Computed values

[GFN1-xTB (tight binding)] PtZrS2Se2, atomically thin sheet: hole mass (harmonic mean over directions) = 2.192 m_e
[DFT (PBE)] NbPb2AlO6 in Pmm2, No. 25, constrained to the ScPb2NbO6 lattice: hole mass (harmonic mean over directions) = 0.750 m_e
[r2SCAN meta-GGA] Mg2TiSiO6 in R3, -0.8% biaxial strain in the (10-10) plane (remark: doubtful): hole mass (harmonic mean over directions) = 1.669 m_e
[GFN1-xTB (tight binding)] rock-salt AgCl, at 1 GPa (remark: doubtful): hole mass (harmonic mean over directions) = 0.924 m_e
[GLLB-SC] NbInC2 in P6_3mc, No. 186: hole mass (harmonic mean over directions) = 0.679 m_e
[AM05] HfZr3O8 in P-4m2 (remark: doubtful): hole mass (harmonic mean over directions) = 1.628 m_e
[r2SCAN meta-GGA] CsTlCl3 in Fm-3m, -2% uniaxial strain along [111]: hole mass (harmonic mean over directions) = 0.612 m_e, energy relative to the unstrained cell = 0.468 meV/atom, uniaxial stress, positive in tension = -0.216 GPa
[GLLB-SC] Cd2ZnS2Se in P3m1, +0.75% biaxial strain in the (0001) plane: hole mass (harmonic mean over directions) = 0.429 m_e
[DFT (PBE)] Ga2InScO6 in P-3m1, No. 164: hole mass (harmonic mean over directions) = 2.210 m_e
[DFT-LDA] Hf2SrBaO6 in Imm2, No. 44 (remark: doubtful): hole mass (harmonic mean over directions) = 2.174 m_e
[DFT (PBEsol)] wurtzite CdSe: hole mass (harmonic mean over directions) = 0.167 m_e [measured: hole mass 0.6 m_e]
[DFT (PBE)] Zn4S3Se in P3m1, No. 156, uniaxial strain ε = +2% along [0001]: hole mass (harmonic mean over directions) = 0.385 m_e
[r2SCAN meta-GGA] NbLaO4 in Pmc2_1, No. 26: hole mass (harmonic mean over directions) = 1.311 m_e
[DFT (PBE)] tetragonal rutile SnO2, ε = +3% along [001], all other strain components zero (remark: doubtful: the gap is so narrow that the bands may be inverted): hole mass (harmonic mean over directions) = 1.473 m_e
[r2SCAN meta-GGA] ZnCdMgO3 in Cm, No. 8, biaxially strained by +1.5% in the (001) plane (remark: doubtful): hole mass (harmonic mean over directions) = 0.849 m_e
[PBE+D3(BJ)] CdCl2 in Ibam, No. 72: hole mass (harmonic mean over directions) = 1.171 m_e